Simulation summary

[DFT (r2SCAN)] ScInN2 (P2/m): isotropic aggregate VS = 4.294 km/s, elastic Debye temperature θD = 618.4 K
[GFN1-xTB (tight binding)] MoWS6 (C2/m): isotropic aggregate VS = 2.914 km/s, elastic Debye temperature θD = 358.8 K
[DFT (PBEsol)] CaCrMnP2 (I-4m2): isotropic aggregate VS = 4.087 km/s, elastic Debye temperature θD = 548.2 K
[PET-OMat-S (machine-learned potential)] WCo3AlCu (I4/mmm): isotropic aggregate VS = 2.817 km/s, elastic Debye temperature θD = 409.5 K
[DFT (PBEsol)] Ti3Mn3IrRh2Sn3 (Imm2): isotropic aggregate VS = 3.104 km/s, elastic Debye temperature θD = 423.2 K
[MACE-MPA-0 (machine-learned potential)] MgCd5HfO8 (Immm): isotropic aggregate VS = 2.412 km/s, elastic Debye temperature θD = 335.2 K
[MACE-MPA-0 (machine-learned potential)] Nb10MnRe (I4/mmm): isotropic aggregate VS = 2.060 km/s, elastic Debye temperature θD = 268.5 K
[DFT (PBEsol)] MgScAu2 (P6_3/mmc): isotropic aggregate VS = 1.883 km/s, elastic Debye temperature θD = 236.5 K